{"formula": "BN", "sg": "F-43m", "case": "Si on N's site, charge +2, 3 unpaired electrons", "xc": "HSE06", "remark": "its small supercell probably lowers the symmetry; from a small supercell, whose images affect the defect strongly", "distance between Si and its 4 nearest B neighbours [Å]": 1.87, "Si–B stretching force constant for the 4 nearest B neighbors [eV/Å²]": 17.8}